| compound | system | method | remark | core-level N 1s binding-energy shift (relative to N bonded to C and Ta in gaseous Ta(NtBu)(NEt2)3) [eV] |
|---|---|---|---|---|
| HfO₂(1̄11) (monoclinic, hydroxylated, 2.3 terminal OH nm⁻² + 2.3 bridging OH nm⁻²) | N atom (in C8H20N2OTa; bonded to C and Ta, and to Hf of the surface) of the adsorbed product of the step O-Ta(NtBu)(NEt2)2* + H2O → O-Ta(NtBu)(NEt2)(OH)* + HNEt2 (earlier: Ta(NtBu)(NEt2)3 binds at O-H and loses NEt2 as HNEt2), at a coverage of 0.76/nm² | PBEsol ΔSCF on r2SCAN+rVV10 geometries | not checked against measurements; the product may have lower forms | -0.10 |